| formula | symmetry | case | theory | result | expt. |
|---|---|---|---|---|---|
| Zn3NiS5 | Pmn2_1, No. 31 | - | r2SCAN+rVV10 | density ρ 4.19 g/cm3; energy above the convex hull of competing phases 47 meV/atom; cohesive energy E_c 3.57 eV/atom | - |
| NaMoO2 | R-3m | - | r²SCAN | density ρ 5.97 g/cm3; energy above the convex hull of competing phases 138 meV/atom; cohesive energy E_c 4.92 eV/atom; DOS at the Fermi level 0.11 per eV per atom | - |
| CoSb2Te5 | P3, No. 143 | - | r2SCAN+rVV10 | density ρ 6.64 g/cm3; energy above the convex hull of competing phases 70 meV/atom; cohesive energy E_c 2.97 eV/atom; DOS at the Fermi level 0.21 per eV per atom | - |
| NiPd | P4/nmm, No. 129 | - | r²SCAN | density ρ 10.67 g/cm3; energy above the convex hull of competing phases 21 meV/atom; cohesive energy E_c 4.37 eV/atom; DOS at the Fermi level 0.73 per eV per atom | - |
| BiGa3O6 | Cmc2_1, No. 36 | - | r2SCAN+rVV10 | density ρ 6.65 g/cm3; energy above the convex hull of competing phases 15 meV/atom; cohesive energy E_c 4.82 eV/atom | - |
| YNiRuIrPdZn | Cm, No. 8 | - | r²SCAN | density ρ 10.91 g/cm3; energy above the convex hull of competing phases 94 meV/atom; cohesive energy E_c 5.08 eV/atom; DOS at the Fermi level 0.65 per eV per atom | - |
| BeGaSiP3 | P3_1, No. 144 | - | r2SCAN+rVV10 | density ρ 3.12 g/cm3; energy above the convex hull of competing phases 18 meV/atom; cohesive energy E_c 4.19 eV/atom | - |
| MgVMo3N6 | P6322 | - | r²SCAN | density ρ 6.72 g/cm3; energy above the convex hull of competing phases 1 meV/atom; cohesive energy E_c 5.60 eV/atom; DOS at the Fermi level 0.08 per eV per atom | - |
| MgScSbO5 | P-1, No. 2 | - | r2SCAN+rVV10 | density ρ 4.95 g/cm3; energy above the convex hull of competing phases 49 meV/atom; cohesive energy E_c 5.58 eV/atom | - |
| Sc2W4C3 | C2/m, No. 12 | spin-unpolarized | r²SCAN | density ρ 11.94 g/cm3; cohesive energy E_c 7.37 eV/atom; DOS at the Fermi level 0.206 per eV per atom | - |
| CrMn2Pd | I-4m2, No. 119 | - | r²SCAN | density ρ 7.53 g/cm3; energy above the convex hull of competing phases 51 meV/atom; cohesive energy E_c 3.73 eV/atom; DOS at the Fermi level 0.47 per eV per atom | - |
| In7Ge3 | P-3m1 | - | r²SCAN | density ρ 6.44 g/cm3; cohesive energy E_c 2.83 eV/atom; DOS at the Fermi level 0.30 per eV per atom | - |
| CoPdP | Pnma | - | r²SCAN | density ρ 8.95 g/cm3; energy above the convex hull of competing phases 52 meV/atom; cohesive energy E_c 4.57 eV/atom; DOS at the Fermi level 0.23 per eV per atom | - |
| Co3Pd2O7 | P3, No. 143 | - | r²SCAN | density ρ 7.13 g/cm3; energy above the convex hull of competing phases 71 meV/atom; cohesive energy E_c 4.48 eV/atom; DOS at the Fermi level 0.24 per eV per atom | - |
| Cu3RuO4 | Pnnm, No. 58 | - | r²SCAN | density ρ 6.35 g/cm3; energy above the convex hull of competing phases 38 meV/atom; cohesive energy E_c 4.46 eV/atom; DOS at the Fermi level 0.15 per eV per atom | - |
| Ga2SiS5 | C222_1, No. 20 | - | r²SCAN | density ρ 3.15 g/cm3; energy above the convex hull of competing phases 22 meV/atom; cohesive energy E_c 3.91 eV/atom | - |
| Sb2B3N3TeBr | P321, No. 150 | - | r2SCAN+rVV10 | density ρ 4.26 g/cm3; energy above the convex hull of competing phases 36 meV/atom; cohesive energy E_c 5.21 eV/atom | - |
| Y2AlO4 | I4/mmm, No. 139 | - | r²SCAN | density ρ 5.64 g/cm3; energy above the convex hull of competing phases 260 meV/atom; cohesive energy E_c 6.64 eV/atom; DOS at the Fermi level 0.22 per eV per atom | - |
| SrCo2NbN3 | P4/nmm | - | r²SCAN | density ρ 5.97 g/cm3; energy above the convex hull of competing phases 173 meV/atom; cohesive energy E_c 5.17 eV/atom; DOS at the Fermi level 0.38 per eV per atom | - |
| NiZr2O5 | P21/c | - | r2SCAN+U | density ρ 6.00 g/cm3 | - |
| SrLa2MnO6 | P2_1/m, No. 11 | - | r2SCAN+U | density ρ 6.33 g/cm3; energy above the convex hull of competing phases 47 meV/atom | - |
| YNi4PSe4 | C2/m | - | r2SCAN+rVV10 | density ρ 5.68 g/cm3; energy above the convex hull of competing phases 231 meV/atom; cohesive energy E_c 4.48 eV/atom; DOS at the Fermi level 0.70 per eV per atom | - |
| ScIn3Se6 | Pm, No. 6 | - | r2SCAN+rVV10 | density ρ 5.32 g/cm3; energy above the convex hull of competing phases 23 meV/atom; cohesive energy E_c 3.81 eV/atom | - |
| In4As2S3 | P1, No. 1 | - | r2SCAN+rVV10 | density ρ 4.85 g/cm3; energy above the convex hull of competing phases 37 meV/atom; cohesive energy E_c 3.43 eV/atom | - |
| MnRu2Al3 | P-3m1, No. 164 | - | r²SCAN | density ρ 6.98 g/cm3; energy above the convex hull of competing phases -24 meV/atom; cohesive energy E_c 5.11 eV/atom; DOS at the Fermi level 0.18 per eV per atom | - |
| In2WN2 | P-6m2 | - | r²SCAN | density ρ 9.54 g/cm3; cohesive energy E_c 4.75 eV/atom; DOS at the Fermi level 0.25 per eV per atom | - |
| HfTiSe3 | P3m1 | - | r2SCAN+rVV10 | density ρ 6.97 g/cm3; energy above the convex hull of competing phases 17 meV/atom; cohesive energy E_c 5.38 eV/atom; DOS at the Fermi level 0.32 per eV per atom | - |
| Pd2AuGaO5 | P2_1/m, No. 11 | - | r²SCAN | density ρ 8.36 g/cm3; energy above the convex hull of competing phases 37 meV/atom; cohesive energy E_c 4.04 eV/atom | - |
| Nb16Ni8C3 | R-3m | - | r²SCAN | density ρ 8.45 g/cm3; energy above the convex hull of competing phases 38 meV/atom; cohesive energy E_c 6.35 eV/atom; DOS at the Fermi level 1.03 per eV per atom | - |
| AgBiTe2 | R-3m, No. 166 | - | r2SCAN+rVV10 | density ρ 8.18 g/cm3; cohesive energy E_c 2.87 eV/atom; DOS at the Fermi level 0.036 per eV per atom | AgBiTe2 (phase not stated): density 8.14 g/cm³ (X-ray density) |
| Pd5C3Bi | P312 | - | r²SCAN | density ρ 10.01 g/cm3; energy above the convex hull of competing phases 32 meV/atom; cohesive energy E_c 5.17 eV/atom; DOS at the Fermi level 0.41 per eV per atom | - |
| YSnVS5 | P4/nmm, No. 129 | - | r2SCAN+rVV10 | density ρ 4.07 g/cm3; energy above the convex hull of competing phases 295 meV/atom; cohesive energy E_c 4.57 eV/atom; DOS at the Fermi level 0.20 per eV per atom | - |